Boltzmann equation in r2SCAN+rVV10 predicts that cubic yttrium gold telluride (Y4AuTe3) (Pm-3m) (temperature: 300) has an average phonon linewidth-to-frequency ratio at 300 K from the Boltzmann transport equation with r2SCAN of 1.73 % and a relative coherence contribution to the lattice thermal conductivity at 300 K (BTE, r2SCAN) of 7.18 %.
Boltzmann equation in r2SCAN predicts that monoclinic Ca3NaSi2N5 (C2/c) (temperature: 300) has an average phonon linewidth-to-frequency ratio at 300 K from the Boltzmann transport equation with r2SCAN of 2.01 % and a relative coherence contribution to the lattice thermal conductivity at 300 K (BTE, r2SCAN) of 24.26 %.
Boltzmann equation in r2SCAN predicts that Ba3CrO6 (Cmc21) has an average phonon linewidth-to-frequency ratio at 300 K from the Boltzmann transport equation with r2SCAN of 16.93 %.
Boltzmann equation in r2SCAN+rVV10 gives hexagonal LiI an average phonon linewidth-to-frequency ratio at 300 K from the Boltzmann transport equation with r2SCAN of 4.61 %.
Boltzmann equation in r2SCAN gives monoclinic calcium gadolinium oxide (CaGd4O7) (C2/m) (temperature: 300) an average phonon linewidth-to-frequency ratio at 300 K from the Boltzmann transport equation with r2SCAN of 2.59 % and a relative coherence contribution to the lattice thermal conductivity at 300 K (BTE, r2SCAN) of 11.54 %.
Boltzmann equation in r2SCAN predicts that trigonal calcium silver telluride (CaAg2Te2) (P-3m1) has an average phonon linewidth-to-frequency ratio at 300 K from the Boltzmann transport equation with r2SCAN of 20.10 %.
Boltzmann equation in r2SCAN+rVV10 predicts that rhombohedral Y2SiTe (R-3m) (temperature: 300, grain: 1) has an average phonon linewidth-to-frequency ratio at 300 K from the Boltzmann transport equation with r2SCAN of 0.46 % and a relative coherence contribution to the lattice thermal conductivity at 300 K (BTE, r2SCAN) of 0.37 %.
Boltzmann equation in r2SCAN gives triclinic CaAsP2 (P-1) (temperature: 300) an average phonon linewidth-to-frequency ratio at 300 K from the Boltzmann transport equation with r2SCAN of 1.63 % and a relative coherence contribution to the lattice thermal conductivity at 300 K (BTE, r2SCAN) of 3.15 %.
Boltzmann equation in r2SCAN gives monoclinic barium gallium oxide (Ba4Ga2O7) (P2_1/c) an average phonon linewidth-to-frequency ratio at 300 K from the Boltzmann transport equation with r2SCAN of 10.02 %.
Boltzmann equation in r2SCAN+rVV10 gives tetragonal MgNa2GeTe4 (I-42m) an average phonon linewidth-to-frequency ratio at 300 K from the Boltzmann transport equation with r2SCAN of 9.65 %.
Boltzmann equation in r2SCAN predicts that tetragonal mercury beryllium selenide (Hg3BeSe4) (I-42m) has an average phonon linewidth-to-frequency ratio at 300 K from the Boltzmann transport equation with r2SCAN of 8.46 %.
Boltzmann equation in r2SCAN gives tetragonal thallium gallium telluride (TlGaTe2) (I4/mcm) an average phonon linewidth-to-frequency ratio at 300 K from the Boltzmann transport equation with r2SCAN of 17.27 %.
Boltzmann equation in r2SCAN+rVV10 gives Ag2ICl2 (Immm) an average phonon linewidth-to-frequency ratio at 300 K from the Boltzmann transport equation with r2SCAN of 7.80 %.
Boltzmann equation in r2SCAN gives trigonal iron aluminum oxide (Fe2Al4O9) (P-3c1) (temperature: 300) an average phonon linewidth-to-frequency ratio at 300 K from the Boltzmann transport equation with r2SCAN of 1.29 % and a relative coherence contribution to the lattice thermal conductivity at 300 K (BTE, r2SCAN) of 5.99 %.
Boltzmann equation in r2SCAN gives cubic hafnium nickel antimonide (Hf3Ni3Sb4) (I-43d) an average phonon linewidth-to-frequency ratio at 300 K from the Boltzmann transport equation with r2SCAN of 1.10 %.
Boltzmann equation in r2SCAN gives Sc3Al5O12 (Ia-3d) an average phonon linewidth-to-frequency ratio at 300 K from the Boltzmann transport equation with r2SCAN of 2.60 %.
Boltzmann equation in r2SCAN predicts that trigonal cesium tin fluoride (Cs2SnF6) (P-3m1) has an average phonon linewidth-to-frequency ratio at 300 K from the Boltzmann transport equation with r2SCAN of 8.01 %.
Boltzmann equation in r2SCAN gives triclinic SnHgAg2TeS3 (P1) (temperature: 300) an average phonon linewidth-to-frequency ratio at 300 K from the Boltzmann transport equation with r2SCAN of 8.93 %.
Boltzmann equation in r2SCAN+rVV10 predicts that triclinic Tl2SiSe3 (P-1) has an average phonon linewidth-to-frequency ratio at 300 K from the Boltzmann transport equation with r2SCAN of 8.54 %.
Boltzmann equation in r2SCAN gives BaH(OH) (Pnma) (temperature: 300, grain: 20) an average phonon linewidth-to-frequency ratio at 300 K from the Boltzmann transport equation with r2SCAN of 24.36 %.
Boltzmann equation in r2SCAN+rVV10 gives monoclinic ZnAg2SiO4 (Pc) an average phonon linewidth-to-frequency ratio at 300 K from the Boltzmann transport equation with r2SCAN of 8.05 %.
Boltzmann equation in r2SCAN gives matlockite (PbClF) (P4/nmm) an average phonon linewidth-to-frequency ratio at 300 K from the Boltzmann transport equation with r2SCAN of 10.77 %.
Boltzmann equation in r2SCAN+rVV10 gives tetragonal Sc2GeSe (P4/mmm) (temperature: 300) an average phonon linewidth-to-frequency ratio at 300 K from the Boltzmann transport equation with r2SCAN of 0.40 % and a relative coherence contribution to the lattice thermal conductivity at 300 K (BTE, r2SCAN) of 0.00 %.
Boltzmann equation in r2SCAN gives In8SbAs7 (F-43m) (temperature: 300, grain: 2) an average phonon linewidth-to-frequency ratio at 300 K from the Boltzmann transport equation with r2SCAN of 1.10 %.